Simulation summary

With r²SCAN, we obtain for BiKO3 in R-3c a bulk modulus of 62 GPa.

Calculations on a (110)-oriented surface of Cu28SiO4 in P-43m with r²SCAN yield a surface energy of 1.41 J m⁻².

Calculations on VTiO3 in R3c with r2SCAN+U yield a volume per atom of 10.4 Å³/atom.

Calculations on MgAl2TeSe3 in Cm with HSE yield a calculated smallest direct gap of 2.53 eV and a calculated E_g (with SOC) of 2.35 eV.